Computed values

| formula | system | method | result |
|---|---|---|---|
| AlCl₃ adsorbed on an aluminum-terminated Al₃Ta(110) slab precovered with 5.7 iodine atoms per nm² | simulation cell of 1.4 nm² in the surface plane | rev-vdW-DF2 | shortest bond from adsorbate Cl to surface Al 2.47 Å; longest Al-Cl bond length within the adsorbate 2.24 Å |
| Al(C₂H₅)₃Cl on Al/Cu-terminated θ-CuAl₂(101) | - | rev-vdW-DF2 | shortest bond from adsorbate Cl to surface Al 2.27 Å; longest Al-C bond length within the adsorbate 2.02 Å; longest C-C bond length within the adsorbate 1.54 Å; Al-Cl bond length within the adsorbate 2.53 Å |